Compound & Space group & System & Theory & Remark & Result & experimental value \\
\hline
AlTl$_{2}$NaF$_{6}$ & #225 & - & DFT (LDA) & - & calculated smallest valence-to-conduction band gap at the same k-point 4.221 eV & - \\
SrMg2H6 & P-31m & (11-20) surface, 10.2 Å film & DFT-PBEsol & doubtful: the cells may differ in a second way, such as a distortion that only some of them made, so their differences needn't come from the stated change & calculated smallest valence-to-conduction band gap at the same k-point 2.781 eV & - \\
BiSbSe$_{3}$ & #31 & 2D sheet, 3L & HSEsol & - & calculated smallest valence-to-conduction band gap at the same k-point 1.477 eV; hole effective mass (harmonic mean over directions) 0.619 m_0 & - \\
ilmenite-type zinc metatitanate (10$\bar{1}$1) surface & - & t$_{film}$ = 4.2 Å & DFT-r2SCAN & - & calculated smallest valence-to-conduction band gap at the same k-point 3.519 eV & bulk ZnTiO3 (R-3): band gap = 3.1 eV \\
HgCd$_{2}$SSe$_{2}$ (110) surface & #36 & t$_{film}$ = 12.8 Å & DFT-HSE06 & - & calculated smallest valence-to-conduction band gap at the same k-point 1.882 eV & - \\
PH$_{4}$I & #129 & 2D sheet, layer number N = 1 & vdW-DF-C09 & - & calculated smallest valence-to-conduction band gap at the same k-point 4.015 eV & - \\
Al$_{2}$SrTe$_{4}$ & - & (100) surface slab, thickness ≈ 12 Å, indices referred to the ordered cell, S substituted for the outermost Te & WC & - & calculated smallest valence-to-conduction band gap at the same k-point 2.058 eV & - \\
Zn$_{2}$PAt & #122 & - & DFT-HSE06 & - & calculated smallest valence-to-conduction band gap at the same k-point 2.091 eV & - \\
thallium gallium diselenide (100) surface & #140 & t$_{film}$ = 15.9 Å & DFT-PBEsol & - & calculated smallest valence-to-conduction band gap at the same k-point 0.536 eV & - \\
MgHg3Te4 & R3m & (11-20) surface, 11.5 Å film & HSEsol & - & calculated smallest valence-to-conduction band gap at the same k-point 1.297 eV & - \\
Mg2Zn3S4Se & Imm2 & (010) surface, 7.8 Å film & DFT-PBEsol & - & calculated smallest valence-to-conduction band gap at the same k-point 2.323 eV & - \\
Ag$_{2}$S$_{3}$ (100) surface & #43 & t$_{film}$ = 12.0 Å & DFT-HSE06 & - & calculated smallest valence-to-conduction band gap at the same k-point 1.955 eV & - \\
Ba2SeH2 & P-3m1 & (10-11) surface, 17.3 Å film & DFT-HSE06 & - & calculated smallest valence-to-conduction band gap at the same k-point 2.746 eV & - \\
NbCs$_{2}$SeCl$_{5}$ (100) surface & #107 & t$_{film}$ = 7.3 Å & DFT-r2SCAN & - & calculated smallest valence-to-conduction band gap at the same k-point 2.139 eV & - \\
CuK$_{4}$RbSb$_{2}$ (11$\bar{2}$0) surface & #166 & t$_{film}$ = 11.8 Å & DFT-PBEsol & - & calculated smallest valence-to-conduction band gap at the same k-point 0.384 eV & - \\
In5Cl3I2 & C2/m & (010) surface, 9.5 Å film & DFT-HSE06 & - & calculated smallest valence-to-conduction band gap at the same k-point 2.923 eV & - \\